Within hybrid DFT (HSE06), La on Hf's site in HfO2 (space group Pca21) (charge +2, spin 3/2, about C1 symmetry, nucleus: Hf with 7 O at 2.01 to 2.21 Å, 2.19 Å from the atom with the most spin) (remark: a lower, rearranged state exists; the ground state is unsure; the defect's images may have set the spin's place; the electron may be partly the host's own; the isotropic part lacks core polarization) is found to have a Hf-177 isotropic HFCC of -10.4 MHz and an axial part (A∥ − A<sub>iso</sub>)/2 of the ¹⁷⁷Hf hyperfine tensor of -0.25 MHz. Within DFT (r2SCAN), a Ga atom (bonded to 4 O; 3.93 Å from the defect) at interstitial H (charge -1; as a hydroxyl; nearest metals Ga at 2.5 Å, Ga at 2.6 Å, Ga at 2.9 Å, Ga at 3.2 Å and Ga at 3.2 Å) in Ga<sub>2</sub>O<sub>3</sub> in the amorphous state (remark: such values missed their lab check; a learned potential made the glass; it may ionize in a larger cell; metals trap two of the electrons) is found to have a ⁷¹Ga QCC (C_Q) of -17.8 MHz and an asymmetry η<sub>Q</sub> of the quadrupole coupling tensor of 0.88. Within RPBE//rev-vdW-DF2, the reaction CH2OH* → HCHO* + H* on Al/Cu-terminated θ-CuAl2(101) (remark: not checked against measurements) is found to have a surface reaction energy ΔE, each adsorbate in its own cell of -0.43 eV. Gd-doped, O-deficient tetragonal Hf<sub>0.75</sub>Zr<sub>0.25</sub>O<sub>2</sub> (P42/nmc) with Gd on 6.25% of cation sites and compensating vacancies on 1.56% of O sites (fully relaxed, single Hf<sub>23</sub>Zr<sub>7</sub>Gd<sub>2</sub>O<sub>63</sub> SQS) was studied in r2SCAN+rVV10, where its Bader charge of Gd (average) equals 2.22 e, its Bader charge of Hf (average) equals 2.74 e, its Bader charge of Zr (average) equals 2.70 e and its Bader charge of O (average) equals -1.37 e. An O vacancy holding one H (charge 0; as H on metal; the missing O was bonded to 1 In, 1 Ga and 1 Zn; nearest metals Zn at 1.7 Å, Ga at 1.8 Å, In at 2.3 Å, Zn at 3.4 Å and Zn at 3.5 Å) in a-InGaZnO (In:Ga:Zn = 5:1:6) was studied in HSE06 on r2SCAN geometries (remark: not checked against measurements; a learned potential made the glass; it may ionize in a larger cell; this form is never the stable one in HSE06), where its standard deviation of the complete electron paramagnetic resonance line shape from hyperfine coupling to indium, gallium and hydrogen nuclei equals 74.0 mT, its second-moment width √M<sub>2</sub> of the full In, Ga and H ESR hyperfine envelope omitting the nucleus with the largest share of M<sub>2</sub> equals 11.4 mT and its spin-density participation ratio normalised to a cell of about 160 atoms equals 0.038. Within RPBE on r2SCAN geometries, an Ir<sub>Mo</sub> center in MoN (space group Pnma) (rich limits from the elemental reference phases or the onset of spontaneous vacancy formation, neglecting secondary compound phases) (remark: not checked against measurements; the perfect host can distort, which makes this less sure) is found to have a dissolution energy of Ir from bulk Ir (Mo-rich) of 3.19 eV and a dissolution energy of Ir from bulk Ir (N-rich) of 2.75 eV. Within HSE06-D3(BJ)//r2SCAN+rVV10, the etch step (*N)3SiF + FNO(g) → (*N)2SiF2 + *N(NO) (FNO breaking the Si-N back bond) on amorphous Si3N4 with 4.3 F and 4.3 NH per nm² (at the Si that starts bonded to F at 1.58, N at 1.73, N at 1.77 and N at 1.80 Å, whose 1.77 Å bond breaks, 1.16 nm² cell) (remark: one patch of a glass that a learned potential made; one site of one small amorphous model; the surface is metastable, as it has a lower form) is found to have a computed band gap of the thin slab before the reaction step, including surface states of 4.97 eV, an E<sub>HOMO</sub> (slab, before reaction, vs. vacuum) of -6.93 eV and an E<sub>LUMO</sub> (slab, before reaction, vs. vacuum) of -1.96 eV. Within DD-PBE0 on HSE06 geometries, the Si<sub>Zr</sub>-V<sub>O</sub> associate in monoclinic ZrO<sub>2</sub> (charge -1, spin 1/2, on the O site with 3 Zr at a mean 2.09 Å, about C1 symmetry, nucleus: Zr with 6 O at 2.03 to 2.20 Å, 3.45 Å from the atom with the most spin) (remark: the isotropic part lacks core polarization) is found to have a ⁹¹Zr anisotropic hyperfine coupling constant b (A∥ = a + 2b) of -2.22 MHz. Within HSE06 on r2SCAN geometries, an O atom (bonded to 2 In and 2 Zn; 3.94 Å from the defect) at an O vacancy (charge +2; the missing O was bonded to 2 In, 1 Ga and 1 Zn; nearest metals Zn at 2.3 Å, Ga at 2.3 Å, In at 2.4 Å, In at 2.4 Å and Zn at 3.7 Å) in amorphous InGaZnO<sub>4</sub> cooled from the melt at 3 K/ps (remark: such values missed their lab check; a learned potential made the glass) is found to have a nuclear quadrupole coupling constant C_Q of ¹⁷O of -1.46 MHz. Within HSE06 on r2SCAN geometries, an O atom (bonded to 2 In and 2 Zn; 2.90 Å from the defect) at interstitial H (charge +1; as a hydroxyl; nearest metals In at 2.7 Å, In at 2.8 Å, Zn at 2.8 Å, In at 2.9 Å and In at 3.1 Å) in amorphous oxide of In and Zn in the atomic ratio 2:1 (remark: such values missed their lab check; a learned potential made the glass) is found to have a nuclear quadrupole coupling constant C_Q of ¹⁷O of 2.41 MHz. Within DFT (PBEsol), a self-supporting film (orientation (100), thickness 0.69 nm) of Ni (space group Fm-3m) (4-layer slab) (remark: this method missed its lab check on elements' work functions) is found to have a work function of 5.04 eV. Within DD-PBE0 on HSE06 geometries, Al on Sn's site next to Nb on Sn's site in rutile SnO2 (space group P42/mnm) (charge +1, spin 1/2, about Cs symmetry, nucleus: Al with 6 O at 1.90 to 2.17 Å, part of the defect, 2.03 Å from the atom with the most spin) (remark: the isotropic part lacks core polarization) is found to have a ²⁷Al Fermi contact coupling A<sub>iso</sub> of -16.9 MHz and a ²⁷Al anisotropic hyperfine constant b (A∥ = a + 2b) of 0.99 MHz.